At the PET-OMAD-S (machine-learned potential) level, monoclinic Ag2HgPbSTe3 (Cm) shows a shear modulus (Hill average) of 9.19 GPa, a Young's modulus (Hill average) of 25.45 GPa, a Poisson's ratio (Hill average) of 0.385, a longitudinal speed of sound in a polycrystal of 2.661 km/s, a transverse speed of sound in a polycrystal of 1.151 km/s and an elastic Debye temperature of 123.2 K.

According to optB88-vdW, orthorhombic intermetallic Sc6Ir3Ni2Pd (Cmmm) (remark: doubtful: it includes the strain energy of another functional's geometry) has an energy of mixing from Sc2IrPd and Sc2IrNi in the P4/mmm structure of 6.804 meV/atom.

According to r²SCAN, Ga3BP4 (R3m) has a formation energy of -0.33 eV per atom.

According to SevenNet-l3i5 (machine-learned potential), orthorhombic intermetallic MgLa2 (Cmcm) (+1% (001) biaxial strain) has a volume of 33.4 Å³ per atom.

At the GGA-PBEsol level, orthorhombic cesium potassium sodium carbide (CsKNa2C4) (Pmm2) shows a transverse speed of sound in a polycrystal of 1.677 km/s and an elastic Debye temperature of 202.5 K.

At the SevenNet-0 (machine-learned potential) level, orthorhombic intermetallic HfPt2 (Cmcm) shows a formation energy of -1.12 eV per atom.

At the r²SCAN level, tetragonal intermetallic Au2Cu3 (I4/mmm) (at 3 GPa) shows a lattice constant a of 3.055 Å, a lattice constant c of 14.63 Å, a density of 14.22 g/cm³, a mean distance to the nearest neighbour of 2.578 Å, a shortest distance from Cu to its first shell of neighbours of 2.482 Å and a longest distance from Cu to its first shell of neighbours of 3.055 Å.

At the r2SCAN+SOC level, orthorhombic intermetallic ZnPt2In (Pmm2) (+0.5% (010) biaxial strain) shows a calculated band gap of 0.00 eV.